Within HSE06, a calcium-on-indium substitution in bixbyite In2O3 in Ia-3, #206 (charge +1, spin 1, on the In site with 6 O at a mean 2.18 Å, about Ci symmetry, nucleus: Ca with 6 O at 2.28 to 2.37 Å, part of the defect, 2.37 Å from the atom with the most spin) (remark: a lower, rearranged state exists; the isotropic part lacks core polarization) is found to have an isotropic ⁴³Ca hyperfine coupling a of 2.31 MHz and an axial ⁴³Ca hyperfine coupling b (A∥ = a + 2b) of -0.20 MHz.